With r²SCAN, we obtain for Au dissolved in cubic trimolybdenum silicide (Pm-3n) (rich limits set by the pure elements or spontaneous vacancies, ignoring other compounds) (remark: this method missed its lab check; this route is in doubt) an activation energy for Mo-vacancy-mediated diffusion at equilibrium under Mo-rich conditions, referenced to the most stable site of 6.08 eV and a Si-rich equilibrium activation enthalpy of diffusion via V_Mo, with its most stable site as the zero of energy of 3.87 eV.
Calculations on dissolved Ti in MoP (P-6m2) (rich limits set by the pure elements or spontaneous vacancies, ignoring other compounds) with PBEsol on r2SCAN geometries (remark: the same calculation in r2SCAN missed its lab check; this route is in doubt) yield an activation energy for Mo-vacancy-mediated diffusion at equilibrium under Mo-rich conditions, referenced to the most stable site of 6.55 eV and a P-rich equilibrium activation enthalpy of diffusion via V_Mo, with its most stable site as the zero of energy of 5.03 eV.